compound, case, theory, remark, ε_F − ε_c [eV]
crystalline BP (F-43m) containing 3.12 Ge_B impurities per hundred B sites (1.3×10²¹ cm⁻³), "periodic charge-neutral doping, pristine r2SCAN lattice constants, SOC not included", TASK on r2SCAN geometries, not checked against measurements, 0.288